First-principles data

intermetallic Pd₂AuSn₂ (space group P3̄m1) was studied in HISS+SOC, where its computed VBM–CBM gap equals 0.0 eV.

Within DFT-HSE06, scandium titanium indium carbide (ScTi₂InC) (space group P4/mmm) is found to have a computed VBM–CBM gap of 0.0 eV.

Within TM, ordered Hg₀.₂Zn₀.₈Te (space group I4̄m2) (at 4 GPa) (remark: doubtful: the cell isn't fully relaxed) is found to have a computed VBM–CBM gap of 1.3 eV.

nickel aluminum sulfide (NiAl₂S₄) (space group C2/m) (in the NiGa₂S₄ lattice) was studied in DFT-HSE06, where its computed VBM–CBM gap equals 2.5 eV.

Within DFT-HSE06, Ba2HfS4 (space group I4/mmm) (-2.25% biaxial strain in the (001) plane) is found to have a computed VBM–CBM gap of 1.4 eV.

ordered In₀.₅Al₀.₅BP₂ (space group Pmm2) was studied in evGW0@PBEsol, where its computed VBM–CBM gap equals 1.0 eV.

intermetallic La₂AgAu (space group R3m) was studied in DFT-HSE06, where its computed VBM–CBM gap equals 0.0 eV.

Ga1 Ge1 Nb2 Sb2 (space group P4̄m2) was studied in DFT-PBEsol, where its computed VBM–CBM gap equals 0.0 eV.